Simulation summary

Task: estimate the HSE12s result for Al1 Mg1 Ni2 in P4/mmm (uniaxially strained by +2.25% along [110], zero transverse strain).
Answer: N(E) within ~0.2 eV of E_F 0.393 states/eV per atom, average Fermi velocity 6.769 10⁵ m/s, strain energy per atom 4.198 meV atom⁻¹ and applied uniaxial stress (σ > 0 for tension) 4.570 GPa

Q: What does optB88-vdW give for Ge2 Ru1 in C2/m (at a pressure of 5 GPa)?
A: The N(E) within ~0.2 eV of E_F is 0.221 states/eV per atom.

Task: estimate the PBEsol result for La1 Pd1 Y1 Zn1 in Amm2.
Answer: K_0 66 GPa

Q: What does GFN1-xTB (tight binding) give for C1 Ge2 Si5 in Pmm2?
A: The lowest ω_opt(Γ) (< 0 if imaginary) is 77.18 cm-1.